At the DFT-r2SCAN level, a vacancy of Te next to interstitial H in zinc-blende CdTe in F-43m (charge +1, C2v symmetry, local vibrational mode: the 2nd highest of 3, a bend or wag of H across its bonds to Cd and Cd) shows a mode kinetic energy fraction on the defect H of 0.99 and an angular deviation from ⟨100⟩ of the motion of the hydrogen atom in the defect of 0 °.
At the DFT-r2SCAN level, Co diffusing by the vacancy mechanism in titanium monosilicide (TiSi) in Pnma, #62 (on Ti's site, paired with a vacancy of Ti, axes b < c < a) shows a net Bader charge of the Co atom in the transition state of -0.04 e, a m_Co at the TS of 1.09 Bohr magnetons, a saddle-point relaxation volume of -1.3 Å³ and a d_min(Co-Si) at the TS of 2.44 angstrom.
According to r2SCAN+rVV10, the band of the Si-Cl stretch of Cl bonded to Si (one mode per cell) at the reacting site after the step HfCl4 → HfCl3* + Cl* on pristine Si(100) in the p(2×2) asymmetric-dimer structure (1.2 nm² cell) (remark: the product may have lower forms) has a harmonic wavenumber of 528 cm-1.
At the r2SCAN on HSE06 geometries level, La_{Zr}-Ti_{Hf} in HZO (HfZrO4) in Pc, #7 (polar orthorhombic phase, Hf and Zr in alternate (001) planes, charge -2, spin 1/2, about C1 symmetry, nucleus: Zr with 7 O at 2.05 to 2.26 Å, 3.47 Å from the atom with the most spin) (remark: hardly checked against measurements for such a metal; the isotropic part lacks core polarization; in a test radical the isotropic part was over 25% off the all-electron value) shows a b(⁹¹Zr) (axial hf coupling, A∥ = a + 2b) of -0.19 MHz.
At the RPBE at r2SCAN's lattice level, H_{i}-H_{i} in CuAu-type InGaAs2 (In and Ga in alternate (001) planes (the real alloy is mostly random), charge 0, Cs symmetry, local vibrational mode: the 3rd highest of 4, mainly a rattling of the whole H2 molecule) shows a harmonic vibrational frequency (64-site supercell, single k-point) of 625 cm-1.
At the RPBE//rev-vdW-DF2 level, the reaction ScCp3* → ScCp2* + (Cp)* on Al/Sc-terminated Al3Sc(111) precovered with 10.3 Sc per nm² (2.03 nm² cell) (remark: the program warned about an electronic state; only an estimate, as no saddle converged) shows a transition-state energy referenced to the vapor-phase reactant of -0.78 eV.
At the RPBE level, N-site Cl at the Σ5 (210)[001] symmetric tilt grain boundary of cubic rock-salt TiN (one solute atom per 0.80 nm²) (remark: not checked against measurements) shows a ΔW_sep per solute atom (Rice-Wang), solute at the most stable site of either fracture surface, negative for embrittlement of -2.47 eV.
According to BEEF-vdW on rescaled rev-vdW-DF2 geometries, In in place of one Co atom in the top plane of the Co/Si-terminated CoSi2(110) surface (In relaxes off the site) (remark: the same calculation in rev-vdW-DF2 missed its lab check on pure metals) has an In_Co defect formation energy with chemical potentials from gas-phase InH3 minus 3/2 H2 for In and the ferromagnetic elemental solid for Co of -1.29 eV and a solute segregation energy (zero at the corresponding site 3.8 Å deep, negative where this site is more stable) of -3.17 eV.